HSE06 hybrid DFT gives the Sc_{Zr} defect in HZO (#2) (an ordered alloy) a minimum Sc–O interatomic distance in charge state +2 of 2.01 Å, a scandium displacement from the lattice site in the +2 charge state of 0.29 Å, a minimum Sc–O interatomic distance in charge state +1 of 2.06 Å, a scandium displacement from the lattice site in the +1 charge state of 0.21 Å, a minimum Sc–O interatomic distance in charge state -1 of 2.06 Å and a scandium displacement from the lattice site in the -1 charge state of 0.02 Å.